{"formula": "ZrGeTe", "sg": "P4/nmm", "case": "(100) surface, 3.9 Å film", "xc": "SevenNet-0 (machine-learned potential)", "surface formation energy [J m⁻²]": 0.65}
{"formula": "(110) Na3Li3Cl4I2 surface", "sg": "P2/m, monoclinic", "case": "10.4 Å film", "xc": "PET-MAD-S 1.6+D3(BJ) (machine-learned potential)", "surface formation energy [J m⁻²]": 0.44}
{"formula": "(111) vacancy-ordered double perovskite Rb2TeCl6 surface", "sg": "Fm-3m, cubic", "case": "18.3 Å film", "xc": "r2SCAN", "remark": "doubtful: it includes the strain energy of another functional's geometry", "surface formation energy [J m⁻²]": 0.08}
{"formula": "Co-Ni-Cu compound Co2Ni2Cu", "sg": "R-3m, rhombohedral", "case": "(10-11) slab, 8.5 Å film", "xc": "MACE-MPA-0 (machine-learned potential)", "surface formation energy [J m⁻²]": 2.44}
{"formula": "LiBeAs", "sg": "P4/nmm", "case": "(001) surface, 12.1 Å film", "xc": "PBEsol+D3(BJ)", "surface formation energy [J m⁻²]": 0.75}
{"formula": "Ti3CrN4", "sg": "C2/m", "case": "(010) surface, 5.9 Å film", "xc": "optB88-vdW", "remark": "doubtful: it includes the strain energy of another functional's geometry", "surface formation energy [J m⁻²]": 2.89}
{"formula": "(110) zincblende BP surface", "sg": "F-43m, cubic", "case": "6.4 Å film", "xc": "PBEsol", "surface formation energy [J m⁻²]": 2.19}
{"formula": "(311) fcc Au surface", "case": "3.7 Å film", "xc": "PET-OMat-S (machine-learned potential)", "surface formation energy [J m⁻²]": 0.85, "measured": "Au (Fm-3m): mean surface energy = 1.35 J/m² (solid-vapor)"}
{"formula": "(11-20) wurtzite BeTe surface", "sg": "P6_3mc, hexagonal", "case": "8.0 Å film", "xc": "PBE", "surface formation energy [J m⁻²]": 0.37}
{"formula": "Sc2InAl3N6 (scandium indium aluminum nitride)", "sg": "P31m, trigonal", "case": "(10-10) slab, 4.9 Å film", "xc": "PET-OMat-S+D3(BJ) (machine-learned potential)", "surface formation energy [J m⁻²]": 1.90}
{"formula": "(11-20) Cs2HF surface", "sg": "R-3m, rhombohedral", "case": "4.3 Å film", "xc": "PBEsol", "surface formation energy [J m⁻²]": 0.18}
{"formula": "LiNiO2 (lithium nickel oxide)", "sg": "I4_1/amd, tetragonal", "case": "(001) slab, 8.3 Å film", "xc": "PBEsol", "remark": "doubtful: it includes the strain energy of another functional's geometry", "surface formation energy [J m⁻²]": 1.48}
{"formula": "(11-20) PbSiGe2 surface", "sg": "R3m, rhombohedral", "case": "4.2 Å film", "xc": "PET-OMat-S (machine-learned potential)", "surface formation energy [J m⁻²]": 0.53}
{"formula": "TaS (tantalum sulfide)", "sg": "P-6m2, hexagonal", "case": "(11-20) slab, 6.5 Å film", "xc": "PBE", "surface formation energy [J m⁻²]": 1.10}
{"formula": "GeSi2C2Sn", "sg": "Cm", "case": "(010) surface, 6.9 Å film", "xc": "PBEsol", "surface formation energy [J m⁻²]": 1.34}
{"formula": "SrMgSe2 (strontium magnesium selenide)", "sg": "P4/mmm, tetragonal", "case": "(110) slab, 8.9 Å film", "xc": "PBEsol", "surface formation energy [J m⁻²]": 0.28}
{"formula": "MgCuO2 (magnesium copper oxide)", "sg": "I4_1/amd, tetragonal", "case": "(001) slab, 6.8 Å film", "xc": "PBE", "surface formation energy [J m⁻²]": 0.58}
{"formula": "Mg2Sb3 (magnesium antimonide)", "sg": "P-3m1, trigonal", "case": "(11-20) slab, 4.8 Å film", "xc": "PBE+D3(BJ)", "remark": "doubtful: it includes the strain energy of another functional's geometry", "surface formation energy [J m⁻²]": 0.66}
{"formula": "Ag-Ni-Sn compound AgNiSn2", "sg": "P-3m1, trigonal", "case": "(10-10) slab, 14.3 Å film", "xc": "PET-OMAD-S (machine-learned potential)", "surface formation energy [J m⁻²]": 0.87}
{"formula": "orthorhombic NiGe", "sg": "Pnma", "case": "(001) surface, 8.6 Å film", "xc": "PBEsol", "surface formation energy [J m⁻²]": 1.69}
{"formula": "Mg2Sn3O8 (magnesium tin oxide)", "sg": "C2/m, monoclinic", "case": "(100) slab, 4.9 Å film", "xc": "rigid-ion Morse (force field)", "surface formation energy [J m⁻²]": 0.62}
{"formula": "(11-20) Pb4SnSeTe4 surface", "sg": "R3m, rhombohedral", "case": "9.1 Å film", "xc": "PBE", "surface formation energy [J m⁻²]": 0.21}
{"formula": "cubic BaCl2", "sg": "Fm-3m", "case": "(110) surface, 7.7 Å film", "xc": "r2SCAN", "remark": "doubtful: it includes the strain energy of another functional's geometry", "surface formation energy [J m⁻²]": 0.32}
{"formula": "TiMoN2 (titanium molybdenum nitride)", "sg": "P-3m1, trigonal", "case": "(10-10) slab, 7.4 Å film", "xc": "MACE-MPA-0 (machine-learned potential)", "surface formation energy [J m⁻²]": 1.51}